Calculated properties

We ran DFT-HSE06 on interstitial C near the interface of Al2O3 on 4H-SiC(0001) (2.8 Å into the amorphous Al2O3 from interface 1, the Si face, (0001), of 4H-SiC against Al2O3, bonded to 1 Al + 2 O at charge +2, bonded to 2 Al + 1 H + 1 O at charge -2) (remark: one site in one model; the glass itself may hold the carrier; its rebonding leaves an atom further out short of a bond; the defect moves or rebonds away from this site; this method missed its lab check) and found that its vertical level above valence band of 4H-SiC (charge -1 to -2) is 3.30 eV, its relaxation energy after the vertical transition (charge -1 to -2) is 0.64 eV and its mass-weighted displacement ΔQ between the charge states (-1/-2) is 2.1 amu^½ Å. We ran DFT-HSE06 on a vacancy on the Si site near the interface of SiO$_2$ on the polar faces of 4H-polytype SiC, model 3 (0.6 Å into 4H-SiC from interface 1, the Si face (0001) against SiO$_2$, site bonded to 3 C + 1 O) (remark: one site in one model; includes a wider rearrangement of the stack; this method missed its lab check) and found that its vertical level above valence band of 4H-SiC (charge -2 to -3) is 3.40 eV, its relaxation energy after the vertical transition (charge -2 to -3) is 0.42 eV, its vertical level above valence band of 4H-SiC (charge -3 to -2) is 2.55 eV, its relaxation energy after the vertical transition (charge -3 to -2) is 0.43 eV and its mass-weighted displacement ΔQ between the charge states (-2/-3) is 1.1 amu^½ Å.